Calculated properties

| Compound | Case | Functional | Remark | Mean bond length of oxygen with 3 cation neighbours on the negatively polarised face [Å] | Average net Bader charge of O with 3 cation neighbors at the P− surface [e] |
|---|---|---|---|---|---|
| vacuum-separated Hf0.5Zr0.5O2 (011) slab containing 8 cation planes and constructed from the non-centrosymmetric orthorhombic structure (space group Pca2_1) | polarized along c, alternating planes of hafnium and zirconium, F⁻ attached to the positive face and fluorine substituted for oxygen on the negative face, 2 of each per 37 Å² | r²SCAN+rVV10 | not checked against measurements; it may have no barrier to the lower form; only metastable | 2.13 | -1.30 |
| vacuum-separated ZrO2 (001) slab containing 6 cation planes and constructed from the non-centrosymmetric orthorhombic structure (space group Pca2_1) | polar axis along c, under -1.5% biaxial strain, clean surfaces labeled by the as-cut polarization | r²SCAN+rVV10 | not checked against measurements; the film left that phase as it relaxed, and what it became depends on the search | 2.06 | -1.29 |